Relaxed structures from a DFT study of an O vacancy near the interface of amorphous HfO2 on amorphous Al2O3

They can include metastable forms and reference structures, such as a clean host or a free molecule. Learned potentials proposed many of the starting structures, and made any amorphous part.

A periodic cell (Al52Hf40O157, charge -2), relaxed in r2SCAN:
249
Lattice="11 0 0 0 11 0 0 0 23.3476" pbc="T T T"
O 0.775 4.517 0.144
Hf 0.047 6.567 0.196
Hf 4.702 2.24 0.437
O 9.716 3.058 0.533
O 3.764 5.436 0.505
O 7.246 7.283 0.523
Hf 1.393 9.432 0.484
O 2.536 0.194 0.697
Hf 8.21 1.843 0.841
Hf 8.086 8.956 1.096
Hf 4.368 9.957 1.083
O 1.745 7.445 1.153
O 10.132 8.261 1.168
O 4.465 7.791 1.307
O 8.648 0.001 1.504
O 7.458 4.972 1.579
O 1.015 1.935 1.728
O 6.345 9.822 1.796
O 5.066 3.767 1.927
Hf 5.251 5.823 1.936
O 10.162 5.639 2.014
O 4.493 1.243 2.099
Hf 0.099 3.768 2.148
O 1.061 9.71 2.537
O 7.143 1.807 2.685
Hf 2.458 0.737 2.857
Hf 2.816 8.175 2.92
O 1.665 4.407 3.046
O 3.691 10.084 3.046
Hf 10.685 8.244 3.17
O 8.45 9.018 3.181
Hf 8.435 5.263 3.282
O 3.85 6.369 3.314
Hf 7.356 10.872 3.334
O 9.553 3.48 3.528
O 6.611 6.472 3.505
Hf 5.29 2.697 3.658
O 1.181 7.082 3.695
O 3.473 1.939 4.187
O 9.388 6.94 4.223
O 7.098 4 4.349
O 8.939 0.536 4.505
O 1.26 0.889 4.48
O 4.509 4.333 4.548
Hf 2.53 5.34 4.545
Hf 7.436 7.941 4.74
O 6.354 9.769 4.736
Hf 8.371 2.504 5.015
O 3.091 8.447 5.024
O 10.755 9.125 5.004
O 6.404 1.608 5.183
Hf 10.746 0.089 5.464
O 1.885 3.619 5.58
Hf 5.683 5.584 5.665
O 5.691 7.609 5.83
O 7.701 6.105 5.851
Hf 4.541 9.308 5.906
O 4.106 0.299 6.085
Hf 2.579 1.71 6.089
O 1.275 6.123 6.077
Hf 10.46 7.224 6.127
O 10.26 2.078 6.164
O 10.021 5.118 6.162
O 8.547 8.617 6.252
O 3.787 5.847 6.514
O 1.381 0.061 6.858
O 8.096 3.196 6.891
O 4.293 2.846 6.986
Hf 0.627 4.194 7.018
Hf 5.612 1.253 7.149
O 0.862 8.247 7.349
O 9.864 10.644 7.4
O 7.689 0.841 7.497
Hf 8.399 5.125 7.508
O 6.255 5.011 7.565
Hf 2.529 7.009 7.612
Hf 7.87 9.854 7.591
O 5.833 10.141 7.671
O 1.567 2.477 7.846
O 3.673 8.732 7.81
O 9.565 6.947 7.914
Hf 9.393 1.817 8.04
O 10.044 3.806 8.426
O 1.49 5.39 8.413
Hf 0.608 9.971 8.356
Hf 4.82 4.05 8.593
O 3.842 0.811 8.667
O 5.952 2.383 8.901
O 4.111 5.912 9.322
O 10.959 0.845 9.369
O 8.388 9.303 9.393
Hf 4.263 9.94 9.375
Hf 2.2 1.648 9.585
O 8.427 5.514 9.606
O 3.131 3.526 9.712
O 2.1 10.359 9.741
O 2.236 7.349 9.936
Hf 9.42 7.361 9.916
O 10.974 8.695 9.933
O 8.793 2.183 9.979
O 5.781 8.465 9.994
Hf 2.185 5.272 10.289
O 5.836 10.964 10.399
Hf 9.531 4.006 10.515
O 0.683 3.932 10.578
O 5.596 4 10.787
Hf 5.581 1.915 10.854
Hf 4.519 7.164 10.866
Hf 7.212 9.627 11.061
O 3.705 1.511 11.246
O 3.634 8.989 11.23
Hf 10.166 0.834 11.277
Hf 1.511 8.892 11.342
O 8.325 7.889 11.498
O 1.263 1.507 11.55
O 8.224 0.282 11.771
O 3.203 5.966 12.017
O 6.112 6.507 12.027
O 10.13 2.676 12.107
O 8.218 4.423 12.054
Al 6.487 4.764 12.054
O 10.959 10.133 12.098
Al 0.817 3.228 12.208
Al 10.653 6.319 12.592
Al 2.707 1.245 12.711
O 6.443 2.077 12.689
O 1.108 7.455 12.818
Al 7.443 7.341 12.984
O 6.792 9.108 13.001
O 0.548 4.819 13.074
O 2.105 10.475 13.181
Al 8.097 1.334 13.324
O 2.194 2.956 13.334
O 8.984 6.365 13.574
Al 2.693 6.629 13.619
O 4.199 0.68 13.667
O 9.789 0.716 13.698
O 6.554 4.605 13.846
Al 0.316 10.668 13.864
Al 8.346 4.552 13.959
O 3.509 8.209 13.999
Al 5.6 1.557 14.192
Al 3.542 10.031 14.243
O 8.608 2.81 14.291
O 6.995 0.481 14.524
O 4.342 5.883 14.503
Al 1.488 4.092 14.662
O 6.713 7.314 14.748
Al 6.816 9.716 14.671
O 0.855 1.196 14.862
Al 10.197 2.103 14.907
Al 4.867 7.547 15.025
Al 5.37 4.632 15.128
O 1.921 5.828 15.058
O 10.823 9.622 15.205
O 10.813 3.788 15.324
O 5.156 9.512 15.288
O 5.207 2.83 15.368
O 8.224 9.168 15.595
O 8.406 5.187 15.784
O 3.018 10.763 15.77
Al 8.207 7.272 15.852
Al 2.181 1.32 16.026
O 2.377 3.181 15.97
O 9.979 7.055 16.193
O 9.643 1.195 16.323
Al 9.323 10.395 16.349
Al 10.225 5.154 16.415
Al 0.053 8.431 16.492
O 4.33 7.389 16.699
Al 2.235 6.216 16.799
O 5.864 4.882 16.871
Al 4.358 10.271 16.97
Al 5.497 2.395 17.128
O 1.622 7.888 17.128
O 5.259 0.732 17.215
Al 7.648 4.615 17.324
O 0.705 5.454 17.332
O 7.241 2.814 17.354
O 7.39 7.169 17.474
Al 8.515 1.628 17.577
O 10.355 9.677 17.63
O 8.018 10.949 17.607
O 2.488 1.524 17.729
Al 2.539 3.361 17.768
Al 5.651 7.629 17.814
O 9.566 4.301 17.89
O 3.2 5.161 17.859
O 5.588 9.353 18.039
O 2.986 10.039 18.178
O 4.407 3.152 18.382
Al 4.91 4.97 18.438
Al 2.156 8.617 18.659
Al 6.956 10.197 18.756
O 1.174 3.512 18.94
Al 0.156 5.025 19.022
O 9.158 2.011 19.139
O 7.641 5.095 19.058
Al 2.728 0.479 19.236
O 5.362 6.564 19.154
Al 8.063 6.936 19.245
Al 10.737 10.342 19.244
O 9.799 6.763 19.396
O 0.902 0.6 19.549
O 7.791 8.832 19.521
Al 8.836 3.802 19.583
O 0.711 8.934 19.642
O 1.184 6.221 19.896
O 3.124 7.884 19.892
O 6.778 0.405 20.114
Al 1.038 2.278 20.209
O 5.381 4.411 20.232
O 2.79 1.97 20.262
Al 4.016 3.185 20.38
Al 0.033 7.485 20.394
O 9.543 10.767 20.44
O 10.285 4.212 20.526
O 3.834 10.624 20.496
Al 8.34 1.242 20.576
Al 2.741 6.287 20.752
O 7.875 3.008 20.868
Al 5.78 6.062 20.959
O 7.328 6.955 20.964
O 3.015 4.502 21.101
Al 4.042 8.858 21.105
Al 7.348 8.691 21.242
Al 5.322 0.262 21.274
O 5.115 2.21 21.39
O 5.739 9.347 21.44
Al 6.419 3.449 21.649
O 4.377 6.93 21.682
O 0.514 2.411 21.913
O 10.95 7.964 22.078
Al 9.694 10.632 22.204
O 8.605 1.022 22.345
Al 10.399 3.856 22.357
O 6.437 5.065 22.367
O 1.969 6.341 22.369
O 8.456 9.359 22.454
O 9.44 5.459 22.717
O 3.138 8.924 22.678
Al 2.519 4.552 22.883
O 5.101 0.34 23.04
O 0.248 10.977 22.954
O 2.843 2.785 23.224
Al 1.358 1.507 23.341
O 6.641 2.674 23.302
Al 7.787 5.699 23.329
Al 3.336 7.144 23.338

A periodic cell (Al52Hf40O157, charge -1, net moment 1 μB), relaxed in r2SCAN:
249
Lattice="11 0 0 0 11 0 0 0 23.3476" pbc="T T T"
O 0.77 4.519 0.142
Hf 0.052 6.562 0.199
Hf 4.711 2.293 0.434
Hf 1.308 9.443 0.426
O 9.704 3.07 0.526
O 3.771 5.449 0.505
O 7.169 7.265 0.593
O 2.492 0.169 0.653
Hf 8.203 1.841 0.83
Hf 4.417 9.987 1.028
O 1.745 7.479 1.146
Hf 8.071 8.951 1.094
O 10.117 8.272 1.151
O 4.42 7.841 1.31
O 8.633 10.989 1.499
O 7.488 4.965 1.583
O 1.008 1.936 1.711
O 6.326 9.845 1.772
O 5.083 3.79 1.939
Hf 5.295 5.84 1.901
O 10.199 5.677 2.026
O 4.457 1.252 2.063
Hf 0.096 3.778 2.144
O 1.063 9.683 2.486
O 7.114 1.791 2.657
Hf 2.436 0.756 2.827
O 3.641 10.067 2.917
O 1.667 4.391 3.047
Hf 2.832 8.142 2.975
Hf 10.677 8.204 3.153
O 8.431 9.002 3.168
Hf 8.428 5.253 3.305
O 3.858 6.358 3.29
Hf 7.366 10.879 3.346
O 9.555 3.482 3.525
O 6.604 6.459 3.506
Hf 5.296 2.689 3.661
O 1.207 7.085 3.701
O 3.482 1.915 4.177
O 9.393 6.931 4.222
O 7.098 3.983 4.349
O 8.949 0.532 4.492
O 1.265 0.87 4.464
O 4.509 4.316 4.562
Hf 2.554 5.293 4.56
Hf 7.438 7.932 4.743
O 6.344 9.754 4.722
Hf 8.383 2.496 5.029
O 3.138 8.479 4.976
O 10.762 9.115 4.965
O 6.422 1.586 5.165
Hf 10.757 0.074 5.463
O 1.897 3.591 5.578
Hf 5.69 5.569 5.679
O 7.711 6.082 5.834
O 5.71 7.597 5.847
Hf 4.574 9.296 5.95
O 4.13 0.283 6.074
Hf 2.596 1.684 6.094
O 1.287 6.101 6.071
Hf 10.471 7.21 6.129
O 10.265 2.066 6.16
O 10.029 5.108 6.162
O 8.557 8.613 6.24
O 3.789 5.862 6.496
O 1.392 0.04 6.843
O 8.097 3.185 6.893
O 4.313 2.834 6.989
Hf 0.632 4.171 7.018
Hf 5.627 1.243 7.157
O 0.876 8.235 7.335
O 9.88 10.626 7.393
O 7.705 0.826 7.491
Hf 8.409 5.115 7.511
O 6.261 5.005 7.571
Hf 2.527 6.985 7.636
Hf 7.891 9.84 7.597
O 5.851 10.125 7.667
O 1.576 2.454 7.84
O 3.677 8.716 7.814
O 9.567 6.943 7.909
Hf 9.407 1.802 8.048
O 10.05 3.794 8.422
O 1.495 5.36 8.411
Hf 0.62 9.958 8.36
Hf 4.838 4.03 8.618
O 3.849 0.792 8.65
O 5.967 2.359 8.912
O 4.117 5.899 9.319
O 10.964 0.829 9.365
O 8.402 9.298 9.4
Hf 4.269 9.926 9.388
Hf 2.212 1.636 9.586
O 8.437 5.505 9.603
O 3.135 3.514 9.708
O 2.109 10.351 9.741
O 2.227 7.33 9.92
Hf 9.425 7.35 9.921
O 10.982 8.687 9.927
O 8.801 2.172 9.978
O 5.789 8.455 9.994
Hf 2.188 5.259 10.296
O 5.839 10.949 10.4
Hf 9.535 3.996 10.522
O 0.685 3.923 10.579
O 5.604 3.987 10.786
Hf 5.6 1.897 10.868
Hf 4.535 7.147 10.866
Hf 7.221 9.618 11.068
O 3.717 1.499 11.238
O 3.634 8.966 11.224
Hf 10.172 0.824 11.281
Hf 1.512 8.88 11.345
O 1.273 1.5 11.546
O 8.33 7.878 11.499
O 8.225 0.28 11.773
O 3.207 5.962 12.013
O 6.121 6.493 12.027
O 10.137 2.667 12.108
O 8.224 4.413 12.056
Al 6.492 4.748 12.062
O 10.968 10.125 12.098
Al 0.824 3.218 12.21
Al 10.656 6.311 12.597
Al 2.718 1.24 12.709
O 6.455 2.081 12.699
O 1.112 7.448 12.814
Al 7.448 7.331 12.989
O 6.797 9.1 13.002
O 0.556 4.812 13.073
O 2.112 10.476 13.187
Al 8.106 1.33 13.332
O 2.203 2.951 13.334
O 8.989 6.356 13.576
Al 2.7 6.626 13.618
O 4.215 0.674 13.656
O 9.798 0.713 13.697
O 6.558 4.595 13.854
Al 0.325 10.668 13.868
Al 8.352 4.548 13.97
O 3.514 8.208 13.998
Al 5.608 1.554 14.197
Al 3.551 10.032 14.247
O 8.617 2.808 14.296
O 7.001 0.476 14.529
O 4.346 5.877 14.496
Al 1.492 4.099 14.661
Al 6.817 9.71 14.673
O 6.714 7.311 14.751
O 0.86 1.201 14.864
Al 10.206 2.106 14.91
Al 4.867 7.541 15.024
Al 5.369 4.625 15.132
O 1.925 5.835 15.06
O 10.825 9.624 15.206
O 10.818 3.795 15.331
O 5.157 9.511 15.294
O 5.211 2.818 15.384
O 8.224 9.167 15.601
O 8.411 5.188 15.792
O 3.037 10.79 15.77
Al 8.206 7.275 15.859
Al 2.184 1.337 16.026
O 2.384 3.194 15.97
O 9.977 7.059 16.201
O 9.65 1.199 16.326
Al 9.322 10.399 16.346
Al 10.235 5.166 16.421
Al 0.052 8.435 16.493
O 4.314 7.369 16.695
Al 2.254 6.234 16.799
O 5.857 4.885 16.878
Al 4.353 10.287 16.977
Al 5.504 2.398 17.146
O 1.623 7.902 17.131
O 5.278 0.731 17.273
Al 7.642 4.638 17.332
O 0.718 5.472 17.337
O 7.248 2.83 17.366
O 7.379 7.164 17.477
Al 8.518 1.638 17.573
O 10.35 9.68 17.629
O 8.015 10.96 17.603
O 2.487 1.541 17.732
Al 2.534 3.378 17.768
Al 5.638 7.625 17.81
O 9.581 4.335 17.914
O 3.198 5.169 17.875
O 5.561 9.346 18.031
O 2.977 10.056 18.181
O 4.407 3.16 18.398
Al 4.907 4.977 18.444
Al 2.145 8.635 18.66
Al 6.917 10.225 18.727
O 1.174 3.526 18.946
Al 0.159 5.034 19.021
O 9.156 2.023 19.139
O 7.638 5.11 19.07
Al 2.715 0.494 19.235
O 5.35 6.573 19.163
Al 10.724 10.357 19.235
Al 8.043 6.955 19.256
O 9.773 6.819 19.447
O 0.887 0.615 19.548
O 7.729 8.849 19.511
Al 8.837 3.816 19.585
O 0.708 8.96 19.649
O 1.161 6.238 19.914
O 3.107 7.898 19.901
O 6.755 0.415 20.109
Al 1.028 2.289 20.206
O 5.381 4.423 20.246
O 2.78 1.978 20.274
Al 4.008 3.195 20.374
Al 0.031 7.522 20.416
O 9.514 10.765 20.425
O 10.284 4.222 20.538
O 3.82 10.637 20.506
Al 8.32 1.254 20.562
Al 2.727 6.296 20.748
O 7.874 3.02 20.87
Al 5.763 6.078 20.968
O 7.306 6.974 20.986
O 3.012 4.515 21.101
Al 4.019 8.876 21.108
Al 7.307 8.713 21.226
Al 5.309 0.289 21.268
O 5.106 2.229 21.399
O 5.708 9.369 21.491
Al 6.415 3.471 21.639
O 4.359 6.952 21.692
O 0.504 2.407 21.916
O 0.017 8.032 22.114
Al 9.644 10.62 22.181
O 8.566 1.011 22.337
Al 10.393 3.86 22.353
O 6.422 5.082 22.385
O 1.96 6.34 22.375
O 8.432 9.331 22.45
O 9.44 5.497 22.722
O 3.116 8.943 22.698
Al 2.519 4.56 22.879
O 0.191 10.962 22.942
O 5.116 0.38 23.042
O 2.839 2.794 23.227
Al 1.354 1.517 23.322
O 6.649 2.7 23.297
Al 7.781 5.715 23.333
Al 3.321 7.149 23.335

A periodic cell (Al52Hf40O157, charge +2), relaxed in r2SCAN:
249
Lattice="11 0 0 0 11 0 0 0 23.3476" pbc="T T T"
Al 3.311 7.129 0.034
O 0.752 4.49 0.152
Hf 0.049 6.527 0.228
Hf 1.177 9.459 0.337
Hf 4.682 2.26 0.449
O 9.665 3.069 0.501
O 3.75 5.414 0.533
O 2.402 0.126 0.558
O 7.135 7.242 0.625
Hf 8.166 1.828 0.802
Hf 8.068 8.931 1.036
Hf 4.486 9.959 1.009
O 10.054 8.21 1.119
O 1.73 7.566 1.187
O 4.407 7.78 1.361
O 8.584 10.969 1.475
O 7.455 4.936 1.566
O 0.949 1.901 1.662
O 6.311 9.791 1.764
Hf 5.329 5.778 1.857
O 4.388 1.1 2.028
O 5.04 3.717 1.959
O 10.167 5.615 2.007
Hf 0.042 3.729 2.139
O 0.847 9.813 2.355
O 7.033 1.74 2.618
Hf 2.275 0.66 2.742
O 3.408 9.877 2.703
O 1.622 4.365 3.036
Hf 2.839 7.936 3.093
Hf 10.61 8.285 3.129
O 8.429 8.988 3.137
Hf 8.415 5.227 3.291
Hf 7.351 10.856 3.32
O 3.871 6.231 3.361
O 9.509 3.442 3.533
O 6.576 6.402 3.485
Hf 5.201 2.561 3.643
O 1.103 7.114 3.724
O 3.347 1.829 4.08
O 9.381 6.91 4.195
O 1.149 0.793 4.424
O 7.054 3.968 4.352
O 8.885 0.525 4.506
O 4.452 4.175 4.588
Hf 2.543 5.068 4.602
O 6.278 9.703 4.648
Hf 7.41 7.912 4.69
Hf 8.319 2.488 5.049
O 3.097 8.386 5.015
O 10.732 9.094 4.984
O 6.366 1.567 5.147
Hf 10.666 0.041 5.483
O 1.757 3.452 5.57
Hf 5.699 5.506 5.555
O 7.703 6.054 5.77
O 5.654 7.511 5.773
O 4.08 0.193 5.936
Hf 2.51 1.543 6.024
Hf 4.564 9.228 5.96
O 1.35 6.028 6.096
Hf 10.582 7.142 6.052
O 10.053 5.054 6.222
O 8.476 8.646 6.169
O 10.202 2.018 6.252
O 3.811 5.578 6.647
O 4.122 2.723 6.801
O 1.318 10.953 6.827
O 8.105 3.21 6.904
Hf 5.511 1.214 7.112
Hf 0.604 4.036 7.097
Hf 8.351 5.146 7.44
O 0.883 8.19 7.377
O 9.81 10.621 7.416
O 7.595 0.844 7.473
O 6.217 4.949 7.471
Hf 7.837 9.848 7.52
O 5.807 10.056 7.563
Hf 2.516 6.915 7.717
O 9.543 6.967 7.797
O 1.588 2.33 7.888
O 3.717 8.611 7.856
Hf 9.291 1.764 8.091
Hf 4.526 4.154 8.24
O 1.581 5.177 8.44
Hf 0.577 9.939 8.381
O 3.868 0.658 8.46
O 10.092 3.65 8.574
O 5.702 2.548 8.719
O 4.089 5.931 9.291
O 8.403 9.181 9.271
Hf 4.396 9.897 9.355
O 10.71 0.791 9.459
O 8.384 5.585 9.535
Hf 2.454 1.595 9.574
O 2.094 10.302 9.711
O 3.084 3.52 9.808
Hf 9.362 7.454 9.759
O 8.175 2.392 9.909
O 2.043 7.222 9.866
O 5.894 8.479 10.005
O 10.961 8.612 9.976
O 6.143 0.006 10.092
Hf 2.139 5.247 10.418
Hf 9.23 3.994 10.456
Hf 6.078 2.049 10.64
Hf 4.701 7.088 10.82
O 0.144 5.087 10.938
O 4.096 1.251 10.997
O 5.697 3.988 11.006
Hf 7.363 9.72 11.016
O 3.676 8.861 11.088
Hf 1.588 8.716 11.319
Hf 10.543 0.839 11.441
O 8.354 7.878 11.422
O 1.6 1.381 11.521
O 8.496 0.301 11.702
O 10.322 2.852 11.871
O 3.273 6.095 11.949
O 6.152 6.538 12.137
O 0.157 10.047 12.108
O 8.305 4.681 12.155
Al 3.07 0.755 12.333
Al 6.534 4.805 12.255
Al 0.145 4.309 12.554
O 6.657 1.983 12.671
O 1.094 7.339 12.876
Al 7.418 7.544 12.949
O 6.791 9.256 12.929
O 2.323 10.274 13.11
O 1.737 4.081 13.168
Al 8.256 1.232 13.323
O 4.332 0.602 13.597
Al 2.748 6.519 13.606
O 10.015 0.643 13.68
O 10.292 5.319 13.724
O 8.878 7.38 13.908
Al 0.552 10.514 13.857
O 6.722 4.54 14.001
Al 8.577 4.486 14.011
Al 10.641 7.167 14.012
O 3.586 8.105 14.001
Al 5.753 1.487 14.12
O 8.875 2.74 14.194
Al 3.685 9.934 14.29
O 4.362 5.691 14.474
O 7.139 0.422 14.562
Al 6.828 9.643 14.688
O 6.617 7.469 14.757
O 0.214 9.041 14.811
O 1.017 1.067 14.878
Al 10.39 1.99 14.935
Al 1.632 4.157 14.911
Al 4.851 7.378 15.012
O 1.925 5.932 15.135
Al 5.427 4.484 15.174
O 5.179 9.551 15.329
O 5.333 2.66 15.417
O 0.026 3.62 15.505
Al 8.273 7.312 15.681
O 8.243 9.223 15.712
O 8.546 5.209 15.752
O 3.13 10.764 15.768
O 2.638 3.147 15.93
Al 2.331 1.305 16.017
O 10.206 7.033 15.982
O 9.659 1.173 16.33
Al 10.344 5.102 16.412
Al 0.19 8.456 16.476
Al 9.091 10.476 16.564
O 4.267 7.251 16.675
O 5.887 4.906 16.87
Al 2.397 6.302 16.878
Al 4.385 10.255 16.999
Al 5.617 2.307 17.207
O 1.685 7.924 17.223
Al 7.684 4.796 17.322
O 0.808 5.484 17.342
O 7.319 2.911 17.369
O 7.458 7.065 17.373
O 5.42 0.622 17.525
O 10.442 9.763 17.462
Al 8.625 1.787 17.607
O 2.574 1.528 17.72
Al 5.678 7.539 17.73
O 8.02 0.12 17.78
Al 2.644 3.347 17.791
O 9.626 4.411 17.931
O 3.251 5.126 17.931
O 5.542 9.242 17.953
O 3.008 10.069 18.205
O 4.498 3.119 18.396
Al 4.972 4.936 18.473
Al 2.163 8.677 18.734
Al 6.715 10.358 18.675
O 1.211 3.502 18.902
Al 0.235 5.011 19.011
O 7.648 5.158 19.089
O 5.387 6.57 19.139
Al 2.732 0.502 19.249
O 9.233 2.113 19.185
Al 8.014 7.023 19.247
Al 10.72 10.392 19.182
O 7.591 8.912 19.425
O 0.892 0.632 19.496
O 9.73 6.981 19.457
Al 8.843 3.895 19.615
O 0.676 9.002 19.633
O 1.136 6.262 19.944
O 3.079 7.914 19.978
O 6.698 0.455 20.146
Al 1.01 2.291 20.178
O 2.773 1.993 20.265
O 5.355 4.438 20.274
O 9.476 10.784 20.346
Al 3.989 3.212 20.424
Al 0.018 7.566 20.437
Al 8.287 1.294 20.526
O 10.317 4.271 20.537
O 3.788 10.637 20.556
Al 2.701 6.298 20.795
O 7.851 3.06 20.861
Al 5.761 6.108 20.973
O 7.287 7.026 20.98
O 2.974 4.517 21.131
Al 7.262 8.769 21.153
Al 4.003 8.877 21.176
Al 5.283 0.309 21.295
O 5.067 2.249 21.455
O 5.676 9.383 21.553
Al 6.397 3.488 21.661
O 4.344 6.948 21.726
O 0.479 2.398 21.886
Al 9.571 10.63 22.096
O 0.101 8.084 22.153
O 8.515 1.019 22.298
Al 10.386 3.859 22.34
O 6.419 5.107 22.39
O 1.942 6.331 22.434
O 8.41 9.319 22.396
O 9.447 5.528 22.71
O 3.123 8.941 22.806
Al 2.499 4.534 22.906
O 0.101 10.943 22.867
O 5.143 0.373 23.064
O 2.814 2.765 23.233
Al 1.331 1.517 23.271
O 6.617 2.715 23.309
Al 7.784 5.722 23.329

A periodic cell (Al52Hf40O157, charge +1, net moment 1 μB), relaxed in r2SCAN:
249
Lattice="11 0 0 0 11 0 0 0 23.3476" pbc="T T T"
Al 7.779 5.744 0.003
Al 3.31 7.152 0.047
O 0.748 4.513 0.157
Hf 0.039 6.55 0.257
Hf 1.178 9.488 0.332
O 2.401 0.152 0.543
Hf 4.682 2.276 0.459
O 9.659 3.087 0.501
O 3.75 5.437 0.541
O 7.116 7.265 0.63
Hf 8.161 1.843 0.812
Hf 4.476 9.983 1.025
O 10.017 8.213 1.133
Hf 8.045 8.957 1.055
O 1.72 7.599 1.193
O 4.401 7.798 1.377
O 8.576 10.985 1.471
O 7.445 4.963 1.587
O 0.949 1.927 1.659
O 6.293 9.816 1.79
Hf 5.327 5.796 1.879
O 4.374 1.102 2.025
O 5.031 3.728 1.967
O 10.154 5.615 2.008
Hf 0.033 3.747 2.148
O 0.804 9.879 2.326
O 7.003 1.747 2.596
Hf 2.263 0.685 2.746
O 3.366 9.886 2.7
O 1.612 4.397 3.042
Hf 2.828 7.938 3.111
Hf 10.584 8.377 3.137
O 8.409 9.029 3.157
Hf 8.412 5.249 3.32
O 3.857 6.231 3.366
Hf 7.329 10.882 3.361
O 9.497 3.446 3.518
O 6.566 6.428 3.5
Hf 5.213 2.564 3.651
O 1.062 7.192 3.728
O 3.36 1.829 4.087
O 9.37 6.948 4.173
O 7.047 3.967 4.349
O 1.147 0.818 4.421
O 8.896 0.565 4.48
O 4.467 4.175 4.594
Hf 2.565 5.035 4.623
Hf 7.428 7.933 4.734
O 6.276 9.708 4.675
O 3.113 8.387 5.021
O 10.692 9.142 4.991
O 6.388 1.541 5.129
Hf 8.331 2.508 5.06
Hf 10.657 0.08 5.498
O 1.756 3.432 5.562
Hf 5.709 5.516 5.562
O 7.72 6.038 5.746
O 5.672 7.517 5.806
O 4.094 0.19 5.952
Hf 2.52 1.537 6.04
Hf 10.592 7.123 6.013
Hf 4.572 9.224 5.99
O 10.031 4.987 6.109
O 1.343 6.005 6.069
O 8.485 8.611 6.241
O 10.184 2.04 6.269
O 3.807 5.582 6.631
O 4.14 2.721 6.796
O 1.316 10.974 6.813
O 8.054 3.181 6.918
Hf 5.521 1.204 7.136
Hf 0.574 4.025 7.073
O 0.902 8.212 7.309
Hf 8.376 5.131 7.43
O 9.799 10.624 7.396
O 7.573 0.8 7.523
O 6.219 4.951 7.462
Hf 7.827 9.781 7.645
O 5.79 10.053 7.604
Hf 2.484 6.916 7.703
O 9.699 6.827 7.78
O 1.585 2.342 7.876
O 3.701 8.604 7.859
Hf 9.246 1.761 8.118
Hf 4.521 4.16 8.232
O 1.592 5.152 8.402
Hf 0.539 9.93 8.361
O 3.847 0.673 8.481
O 10.042 3.692 8.537
O 5.696 2.557 8.736
O 4.082 5.945 9.285
O 10.73 0.855 9.441
Hf 4.358 9.894 9.361
O 8.336 5.6 9.517
O 8.54 9.599 9.468
Hf 2.406 1.598 9.58
Hf 9.16 7.531 9.648
O 2.063 10.299 9.704
O 3.086 3.518 9.78
O 1.973 7.204 9.821
O 8.176 2.423 9.921
O 10.903 8.653 9.89
O 5.881 8.511 10.009
O 6.037 0.043 10.167
Hf 2.139 5.235 10.383
Hf 9.237 4.043 10.456
Hf 6.029 2.085 10.67
Hf 4.696 7.094 10.818
O 0.21 4.945 10.944
O 4.036 1.344 11.039
O 5.664 4.031 11.022
O 3.616 8.826 11.063
Hf 7.32 9.8 11.066
Hf 1.496 8.702 11.236
Hf 10.481 0.833 11.419
O 8.239 7.923 11.396
O 1.541 1.394 11.524
O 8.444 0.375 11.771
O 10.246 2.824 11.905
O 3.244 6.097 11.94
O 0.116 10.05 12.102
O 8.284 4.706 12.155
O 6.111 6.559 12.174
Al 6.518 4.83 12.271
Al 3.017 0.816 12.364
Al 0.166 4.225 12.568
O 6.629 2.043 12.705
O 1.078 7.351 12.868
Al 7.39 7.58 12.948
O 6.769 9.288 12.99
O 2.295 10.329 13.138
O 1.735 3.979 13.219
Al 8.243 1.288 13.359
O 4.309 0.639 13.615
Al 2.727 6.567 13.592
O 10.004 0.662 13.711
O 10.306 5.302 13.7
Al 0.534 10.539 13.847
O 8.86 7.366 13.895
Al 8.577 4.516 14.005
O 6.72 4.57 14.019
Al 10.624 7.146 13.98
O 3.574 8.138 14.009
Al 5.729 1.522 14.138
O 8.867 2.774 14.238
Al 3.661 9.971 14.297
O 4.352 5.718 14.483
O 7.119 0.47 14.598
Al 6.815 9.688 14.722
O 6.605 7.478 14.79
O 0.204 9.077 14.814
O 1.012 1.099 14.899
Al 1.626 4.167 14.938
Al 10.39 2.01 14.954
Al 4.84 7.402 15.015
O 1.917 5.947 15.128
Al 5.421 4.517 15.183
O 5.162 9.579 15.348
O 5.317 2.695 15.439
O 0.019 3.642 15.54
Al 8.265 7.325 15.674
O 8.242 9.241 15.717
O 8.545 5.234 15.76
O 3.121 10.789 15.79
Al 2.321 1.327 16.036
O 2.635 3.17 15.965
O 10.206 7.047 15.966
O 9.664 1.193 16.352
Al 10.34 5.126 16.423
Al 0.187 8.475 16.461
Al 9.097 10.494 16.566
O 4.255 7.272 16.682
O 5.881 4.934 16.884
Al 2.397 6.324 16.876
Al 4.379 10.274 17.008
Al 5.609 2.329 17.22
O 1.679 7.945 17.224
Al 7.678 4.826 17.329
O 7.312 2.934 17.383
O 0.805 5.513 17.353
O 7.461 7.082 17.384
O 5.413 0.643 17.541
O 10.44 9.773 17.47
Al 8.615 1.804 17.613
O 2.569 1.546 17.742
Al 5.676 7.554 17.728
O 8.015 0.135 17.781
Al 2.64 3.368 17.81
O 9.623 4.443 17.947
O 3.245 5.15 17.943
O 5.54 9.258 17.959
O 3.005 10.084 18.22
O 4.492 3.141 18.412
Al 4.966 4.96 18.485
Al 2.154 8.691 18.738
Al 6.712 10.376 18.68
O 1.203 3.525 18.916
Al 0.226 5.037 19.021
O 7.64 5.179 19.099
O 5.384 6.593 19.145
O 9.229 2.132 19.19
Al 10.713 10.406 19.189
Al 2.726 0.518 19.263
Al 8.011 7.045 19.253
O 7.593 8.934 19.43
O 0.884 0.649 19.508
O 9.726 7.002 19.473
Al 8.836 3.915 19.621
O 0.672 9.019 19.645
O 1.129 6.282 19.96
O 3.072 7.933 19.986
O 6.694 0.475 20.149
Al 1.003 2.31 20.186
O 2.765 2.013 20.278
O 5.347 4.462 20.286
Al 3.983 3.232 20.437
O 9.469 10.801 20.354
Al 8.282 1.314 20.531
O 10.306 4.293 20.547
Al 0.012 7.586 20.455
O 3.782 10.658 20.568
Al 2.696 6.319 20.808
O 7.839 3.077 20.858
Al 5.761 6.129 20.982
O 7.283 7.05 20.983
O 2.967 4.538 21.139
Al 7.261 8.79 21.159
Al 4 8.894 21.182
Al 5.282 0.326 21.302
O 5.064 2.267 21.46
O 5.674 9.402 21.546
Al 6.393 3.508 21.67
O 4.342 6.969 21.732
O 0.476 2.424 21.891
Al 9.56 10.65 22.108
O 0.095 8.109 22.169
O 8.507 1.041 22.301
Al 10.382 3.886 22.351
O 6.426 5.128 22.393
O 1.94 6.357 22.446
O 8.398 9.341 22.408
O 9.44 5.554 22.721
O 3.128 8.96 22.812
Al 2.497 4.559 22.917
O 0.096 10.966 22.86
O 5.15 0.387 23.07
O 2.817 2.79 23.236
Al 1.331 1.543 23.271
O 6.614 2.736 23.312
